Compound  Space group  Case  Theory  E_form [eV per atom]  measured
MnRhAl₂  P4/mmm  -  r2SCAN  -0.71  -
CuAu₂SbO₄  P1  -  r2SCAN  -0.48  -
LuFe2BC  Cmcm  -  r2SCAN  -0.33  -
NaLaNi  P-3m1  -  r2SCAN  -0.14  -
Zr₃TiTa₈N₁₆  Amm2  no spin  r2SCAN  -1.43  -
NaCa₈SmTi₁₀Si₁₀O₅₀  P1  -  r²SCAN+U  -3.35  -
ZrNbGa  I4/mmm  -  r2SCAN  -0.51  -
Al₁₀Ge₂O₁₉  Pm  -  r2SCAN  -2.95  -
Zn₂BeO₃  Imm2  -  r²SCAN+rVV10  -2.06  -
nickel titanium  Cmmm  no spin  r2SCAN  -0.35  TiNi (phase not stated): formation enthalpy -67.8 kJ/mol (298 K)
LiBeAs  P4/nmm  -  r²SCAN+rVV10  -0.58  -
AgZn3InS5  C2221  -  r2SCAN  -0.80  -